DFT results

According to r2SCAN molecular dynamics, the recoil ejection of CuF from the surface of F-modified Cu(111) (9.1 F nm⁻² added to the bare surface) (kick along the outward normal to the group CuF as a whole with ligands that it shared with its neighbours, which has 9 Cu-Cu, 1 Cu-F and 2 F-Cu bonds to the surface and whose Cu lies 1.33 Å below the highest atom, 0.66 nm² cell at 0 K, one trajectory after a recoil of 6.213 eV) (remark: may be off, as the trajectory didn't conserve energy well) has a change in CuF height from 0 to 138.24 fs of 3.52 Å and a change in CuF height from 0 to 172.67 fs of 4.03 Å.